We ran r²SCAN on F on O's site in amorphous InGaZnO4 of low density (4.75 g/cm³) (charge +1, as a fluoride ion, with F bonded to Ga at 1.86 Å, Zn at 2.08 Å) (remark: a learned potential made the glass) and found that its highest harmonic wavenumber of the defect's atoms, with the host held is 457 cm-1 and its Bader charge of that F is -0.78 e.
We ran r²SCAN on interstitial O in amorphous In-Ga oxide (In:Ga = 1:1) (charge -2, as an oxide ion, with O bonded to Ga at 1.90 Å, Ga at 1.90 Å, In at 2.19 Å) (remark: a learned potential made the glass) and found that its highest harmonic wavenumber of the defect's atoms, with the host held is 596 cm-1 and its Bader charge of that O is -1.30 e.